According to r2SCAN+rVV10, monoclinic Ti2WMoSe8 (#8) has a crystal density of 6.527 g/cm^3, an average nearest-neighbor distance of 2.532 Å, an a-axis length of 26.46 Å, a lattice parameter b of 3.362 Å, a c-axis lattice parameter of 5.911 Å and a β (conventional cell) of 102.9 degrees.
According to HSE06 hybrid DFT, orthorhombic ZnNiO2 (#47) has a highest spin magnetic moment among all atomic sites of 1.701 Bohr magnetons.